First-principles data

WC gives full-Heusler Fe2SiV (same cell size and shape as MnFe2Si) a magnetic moment per atom of 0.2 Bohr magnetons per atom.
GGA-PBEsol predicts that Ni2Pt (Immm) (same cell size and shape as Ru2Pt) has a magnetic moment per atom of 0.6 Bohr magnetons per atom.
When Fe (bcc, Im-3m) is measured, the saturation moment per atom is 2.2 μB. r²SCAN predicts that iron (Fe) (Fm-3m) (remark: doubtful) has a magnetic moment per atom of 2.8 Bohr magnetons per atom.
LDA gives AlCuN2Rb (P-4m2) a magnetic moment per atom of 0.2 Bohr magnetons per atom.
PBE+U gives BiFe2Li3O6 (C2/m) a magnetic moment per atom of 0.0 Bohr magnetons per atom.
RPBE predicts that Bi4Ca2MnZr (P-4m2) has a magnetic moment per atom of 0.4 Bohr magnetons per atom.
r²SCAN gives a sheet of CdMnCl4 (+2% uniaxial strain in its plane, at right angles to a shortest lattice vector) a magnetic moment per atom of 0.8 Bohr magnetons per atom.
LDA gives cubic double perovskite strontium nickel molybdate a magnetic moment per atom of 0.2 Bohr magnetons per atom.